La2Te5 [Cmcm, #63], r²SCAN meta-GGA geometry, axes labelled b, c, a from longest to shortest
functional: LAK + Boltzmann transport with a constant relaxation time
remark: the same calculation in r2SCAN missed its lab check on Hall coefficients for a constant mean free path; without dispersion, so weakly bound layers or chains may lie too far apart; the mean Hall coefficient's sign depends on the scattering that is assumed; may not be converged; so anisotropic that a polycrystal's value can lie far from the mean; numerically unsure, as it hardly conducts in one direction
ordinary low-field Hall coefficient RH for B ∥ a at 295 K (negative for electrons): -4.78 ×10⁻¹⁰ m³/C
ordinary Hall effect (OHE) coefficient in a weak b-axis magnetic field at 295 K (negative for electrons): 1.01 ×10⁻¹⁰ m³/C
ordinary Hall coefficient R0 in the low-field limit (T = 295 K, H ∥ c, negative for electrons): -14.8 ×10⁻¹⁰ m³/C
orientation-averaged normal Hall coefficient at 295 K (low field, negative for n-type conduction): -6.20 ×10⁻¹⁰ m³/C

Y5Ru2 [C2/c, #15], crystal structure from r²SCAN, cell edges b, c, a in order of increasing length
functional: r²SCAN + Boltzmann transport with a constant relaxation time
remark: this method missed its lab check on Hall coefficients for a constant mean free path
orientation-averaged normal Hall coefficient at 295 K (low field, negative for n-type conduction): -11.4 ×10⁻¹⁰ m³/C

SrZn2Ge2 [I4/mmm], r2SCAN structure
functional: r²SCAN+SOC + Boltzmann transport with a constant relaxation time
remark: the same calculation in r2SCAN missed its lab check on Hall coefficients for a constant mean free path
ordinary low-field Hall coefficient RH for B ∥ a at 295 K (negative for electrons): 8.86 ×10⁻¹⁰ m³/C
ordinary Hall coefficient R0 in the low-field limit (T = 295 K, H ∥ c, negative for electrons): 2.01 ×10⁻¹⁰ m³/C
orientation-averaged normal Hall coefficient at 295 K (low field, negative for n-type conduction): 6.58 ×10⁻¹⁰ m³/C

Ta2B [I4/mcm], r2SCAN structure
functional: LAK + Boltzmann transport with a constant mean free path
remark: the same calculation in r2SCAN missed its lab check; the lattice has imaginary phonons at 295 K in one or more functionals; so anisotropic that a polycrystal's value can lie far from the mean
ordinary low-field Hall coefficient RH for B ∥ a at 295 K (negative for electrons): -1.13 ×10⁻¹⁰ m³/C
ordinary Hall coefficient R0 in the low-field limit (T = 295 K, H ∥ c, negative for electrons): 1.14 ×10⁻¹⁰ m³/C
orientation-averaged normal Hall coefficient at 295 K (low field, negative for n-type conduction): -0.376 ×10⁻¹⁰ m³/C